Simulation summary

With HSE06, we obtain for a complex of Sc on the Hf site and Si on the Hf site in o-HfO2 (space group Pca21) (charge -2, spin 1/2, about C1 symmetry, nucleus: Hf with 7 O at 2.09 to 2.23 Å, 3.32 Å from the atom with the most spin) (remark: the electron may be partly the host's own; the isotropic part lacks core polarization) an isotropic hyperfine coupling constant of ¹⁷⁷Hf of 7.66 MHz and an axial part (A∥ − A_iso)/2 of the ¹⁷⁷Hf hyperfine tensor of 0.61 MHz.
With ωB97X-D3(BJ), we obtain for the gas-phase ligand-exchange reaction RuO(CH3)2F2 + Al(CH3)3 → RuO(CH3)3F + Al(CH3)2F an interatomic distance R(Ru-C) of the newly created bond in the first product of 2.06 Å, a Mayer bond index for the Ru-C bond formed in the first product of 0.98, a partial atomic charge (Hirshfeld) on Ru in product 1 of 0.71 e, an interatomic distance R(Al-F) of the newly created bond in the second product of 1.67 Å, a MBO of the newly formed Al–F bond in product 2 of 1.06 and a Hirshfeld charge of the aluminum atom in the second product of 0.65 e.
Calculations on the aqueous cleavage of the Si-O bond of Si(CH3)2(OH)-OH (a cluster model of a low-k organosilicate) by acid hydrolysis with H3O⁺ (3 further explicit waters, etchant at 1 mol/L, associative path) with LC-ωPBE-D3(BJ)/SMD//B3LYP-D4 (remark: this method missed its lab check; probably too high, as the hydronium must stay beside the bond) yield a relative Gibbs energy of the pre-reactive complex (25 °C, separated reactants as zero) of 31.6 kJ/mol, a relative Gibbs energy of the intermediate adduct (25 °C, separated reactants taken as zero) of 80.4 kJ/mol and a Gibbs free energy change from the separated reactants to the product complex at 25 °C of 30.8 kJ/mol.
Calculations on Sn on the Hf site in hafnon (HfSiO4) (charge -1, spin 1/2, about D2d symmetry, nucleus: O with 1 Si at 1.62 Å and 2 Hf at 2.08 to 2.32 Å, 4.59 Å from the atom with the most spin, mean of 4 alike) with DD-PBE0 on HSE06 geometries (remark: this charge is never the stable one) yield an isotropic hyperfine parameter a for ¹⁷O of -9.29 MHz, a ¹⁷O dipolar hyperfine coupling T (A∥ = a_iso + 2T) of -1.29 MHz, a ¹⁷O quadrupole coupling constant of -2.87 MHz and a net spin within the atom's Voronoi cell of 0.008 electrons.
Calculations on an O atom (bonded to 1 In, 1 Ga and 1 Zn; 2.95 Å from the defect) at interstitial H (charge -1; as H on metal; nearest metals Zn at 1.6 Å, In at 1.9 Å, In at 2.8 Å, Ga at 3.1 Å and In at 3.4 Å) in amorphous indium gallium zinc oxide with an atomic ratio of In:Ga:Zn = 3:2:1 with HSE06 on r²SCAN geometries (remark: such values missed their lab check; a learned potential made the glass; usually not the lowest form at this charge; includes a lasting rearrangement of the glass) yield a ¹⁷O NMR quadrupolar coupling parameter C_Q of 5.85 MHz.
Calculations on N2H4 adsorbed on CO-precovered Mo(321) with 9.0 CO per nm² (supercell area of 1.11 nm²) with rev-vdW-DF2 (remark: the layer rearranges into a lower form than its reference; the layer has a lower arrangement that the search missed; the search may have missed a lower arrangement of the layer) yield a d_min(N–Mo), adsorbate N to surface Mo of 2.29 Å, a length of the N–H bond in the adsorbed state of 1.03 Å and a r(N–N) within the adsorbate of 1.47 Å.
With r²SCAN+rVV10, we obtain for a single Os adatom on Cu(100) (remark: this method missed its lab check on metal adatoms) an energy of adsorption from the free atom (negative for stable adsorption) of -4.541 eV.
With HSE06 on r²SCAN geometries, we obtain for an H on metal at an O vacancy holding two H (charge 0) in amorphous Ga-Zn mixed oxide with a molar Ga-to-Zn ratio of 1:1 (remark: such values missed their lab check, which had only other elements; a learned potential made the glass; some sites include a lasting rearrangement of the glass) a ²H quadrupole coupling e²qQ/h (C_Q), average magnitude over 16 sites of 0.073 MHz, a lowest absolute value of C_Q(²H) across 16 sites of 0.038 MHz, a highest absolute value of C_Q(²H) across 16 sites of 0.103 MHz and a 1σ dispersion in the magnitude of C_Q (e²qQ/h) for ²H over 16 sites of 0.019 MHz.
With r²SCAN+rVV10 on rescaled r²SCAN geometries, we obtain for interstitial Cl in hexagonal NbN (space group P-6m2) (energetically most favorable site, Cl from gaseous Cl2 dislodges N and takes its place, 6 Nb and 9 N around Cl, host N moved off regular sites) (remark: not checked against measurements; the small cell strains the interstitial, raising its energy) an energy of solution ΔE_sol (ZPE not included) of 7.96 eV and an energy of solution corrected for zero-point vibrations using r2SCAN frequencies of 8.02 eV.
Calculations on an As dangling bond (backed by one Al, one Ga and one In) near the interface of Al2O3 on As-terminated In0.5Ga0.5As(001) (1.1 Å into the In0.5Ga0.5As from interface 1, the upper As-terminated (001) face of In0.5Ga0.5As against Al2O3, total charge 0, reaction: among the atoms of As• + NH3, a step that breaks As-As and N-H and forms As-H and As-N) with r²SCAN+rVV10 (remark: one path at one site in one model; not checked against measurements) yield an initial-state energy on the reaction path, measured from the bare neutral dangling bond and isolated NH3 of -0.72 eV and a FS energy referenced to the separated reactants, neutral dangling bond and gas-phase NH3 of -0.02 eV.
With r2SCAN, we obtain for an O atom (bonded to 1 In and 2 Ga; 2.84 Å from the defect) at an O vacancy with one H 2.7 Å away (charge -1; as H on metal; the missing O was bonded to 1 In and 2 Ga; the metals nearest to the vacant site are Ga at 0.8 Å, In at 2.3 Å, Ga at 2.8 Å, Ga at 3.2 Å and Ga at 3.5 Å) in amorphous In-Ga mixed oxide with a molar In-to-Ga ratio of 1:2 (remark: such values missed their lab check; a learned potential made the glass; metals trap two of the electrons, and in HSE06 such forms are almost never as stable as charge +1) a ¹⁷O NMR quadrupolar coupling parameter C_Q of 5.11 MHz and an asymmetry parameter of the nuclear quadrupole interaction of 0.15.
With optB88-vdW//rev-vdW-DF2, we obtain for the dissociation of adsorbed CH3CH(CH3)OH into adsorbed CH3C(CH3)OH and H on C2H5-precovered Ru(0001) (4.9 C2H5 per nm²) (supercell area of 1.02 nm²) (remark: the same calculation in rev-vdW-DF2 missed its lab check on clean surfaces' barriers; the layer has a lower arrangement that the search missed; the search may have missed a lower arrangement of the layer) an activation energy from the adsorbed reactant of 1.38 eV, an energy of the activated complex relative to the reactant in the gas phase of 0.68 eV and a change in transition-state energy from the clean surface, with both energies relative to the gas of 0.72 eV.